Computed values

Compound	Symmetry	Case	Method	Remark	Spin population summed over all F atoms [electrons]	Spin population summed over all Hf atoms [electrons]	Spin population summed over all O atoms [electrons]
o-hafnium oxide	Pca21	complex formed by F incorporated on the O sublattice and F incorporated on the O sublattice, charge state -1, total spin 1/2, O sites with CN = 3 (avg. O–Hf 2.10 Å) and CN = 4 (avg. 2.18 Å), point group ≈ C1	HSE06	this charge is never the stable one; the electron may be partly the host's own	0.02	0.69	0.29